| compound | case | method | remark | W 4f7/2 BE (vs. EF, one-point calibration to experiment) [eV] | W 4f7/2 chemical shift referenced to the substrate's own W 4f7/2 line [eV] | W 4f7/2 initial-state shift vs. the substrate line [eV] | W 4f7/2 final-state shift vs. the substrate line [eV] |
|---|---|---|---|---|---|---|---|
| pristine tungsten (110) substrate | surface W atom (bonded to 10 W, and to C of the adsorbate; level with the adsorbate-free surface's top heavy atom) beside the adsorbed product of the step NMe2* → NMe* + CH3* (earlier: NMe2 is adsorbed alone), surface concentration Γ = 0.88 nm⁻² | r2SCAN ΔSCF on r2SCAN+rVV10 geometries | its lab check passed, but had no case like this; the product may have lower forms | 31.21 | -0.18 | -0.02 | -0.16 |